First-principles data

Calculations on HgPt(CN)2 (space group Fddd) with r²SCAN+rVV10 yield a theoretical direct gap Eg^dir of 1.06 eV.
Calculations on Be3GaAsTe3 (space group R3m) with HSE06 yield a theoretical direct gap Eg^dir of 2.09 eV.